First-principles data

Crystal, System, Theory, Remark, "top-minus-bottom electron barrier asymmetry at D = 0, expressed as a voltage [V]"
short-circuited TaN(111)/Hf₀.₅Zr₀.₅O₂(001)/TaN(111) capacitor with a polar Pca2_1 film and Ta-terminated electrodes, "8 cation planes thick, ordered alloy, rock-salt TaN strained to fit the film, abrupt single-domain model, polarization counted from cubic fluorite, with 1/2 O added for each outermost cation at its top interface", TASK on r2SCAN+rVV10 geometries, "not checked against measurements; an electrode reconstructed; such voltages were far off in lab checks, mostly with the wrong sign", -0.49
bottom Mo(110) / wurtzite Al₀.₆₇Sc₀.₃₃N (0001) / top Al(111) capacitor at short circuit, "8 cation planes thick, ordered alloy with zigzag chains of the rarer cation, bcc Mo and fcc Al strained to fit the film, abrupt single-domain model", LDA on r2SCAN+rVV10 geometries, "not checked against measurements; an electrode reconstructed; such voltages were far off in lab checks, mostly with the wrong sign", -0.20
bottom W(110) / wurtzite Al₀.₆₇Sc₀.₃₃N (0001) / top Al(111) capacitor at short circuit, "8 cation planes thick, ordered alloy with zigzag chains of the rarer cation, bcc W and fcc Al strained to fit the film, abrupt single-domain model", PBEsol on r2SCAN+rVV10 geometries, "not checked against measurements; an electrode reconstructed; such voltages were far off in lab checks, mostly with the wrong sign", -0.14
a shorted capacitor of polar (Pca21) Hf0.5Zr0.5O2 (111) between Ir(111) electrodes, "6 cation planes thick, ordered alloy, fcc Ir strained to fit the film, abrupt single-domain model, polarization counted from cubic fluorite, with 1/2 O removed and 1/2 F added for each outermost cation at its top interface", PBEsol on r2SCAN+rVV10 geometries, "not checked against measurements; such voltages were far off in lab checks, mostly with the wrong sign", -0.20
a shorted capacitor of wurtzite Al0.67Sc0.33N (0001) between Ti-ended TiN(111) electrodes, "8 cation planes thick, ordered alloy with zigzag chains of the rarer cation, rock-salt TiN strained to fit the film, single domain, with Mg in place of all the outermost cations at its top interface", PBEsol on r2SCAN+rVV10 geometries, "not checked against measurements; the electrode is strained by up to 5.6%; an interface reacted; such voltages were far off in lab checks, mostly with the wrong sign", 0.22
ferroelectric Pca2_1 HfO₂(001) film sandwiched between Mo(110) electrodes under short-circuit conditions, "8 cation planes thick, bcc Mo strained to fit the film, abrupt single-domain model, polarization counted from cubic fluorite, with 1 O added for each outermost cation at its top interface", TASK on r2SCAN+rVV10 geometries, "not checked against measurements; such voltages were far off in lab checks, mostly with the wrong sign", 0.08
a shorted capacitor of wurtzite Al0.67Sc0.33N (0001) between Mo(110) electrodes, "8 cation planes thick, ordered alloy with zigzag chains of the rarer cation, bcc Mo strained to fit the film, abrupt single-domain model, with 1 N removed and 1 O added for each outermost cation at its top interface", PBEsol on r2SCAN+rVV10 geometries, "not checked against measurements; such voltages were far off in lab checks, mostly with the wrong sign", -0.20
short-circuited TiN(111)/Hf₀.₅Zr₀.₅O₂(001)/TiN(111) capacitor with a polar Pca2_1 film and N-terminated electrodes, "8 cation planes thick, ordered alloy, rock-salt TiN strained to fit the film, abrupt single-domain model, polarization counted from cubic fluorite, with 1/2 H added for each outermost cation at its top interface", RPBE on r2SCAN+rVV10 geometries, "not checked against measurements; an electrode reconstructed; such voltages were far off in lab checks, mostly with the wrong sign", -0.33